Simulation summary

| Compound | Symmetry | Functional | Calculated band gap [eV] |
|---|---|---|---|
| LaCoNi | No. 74 | DFT-PBEsol | 0.00 |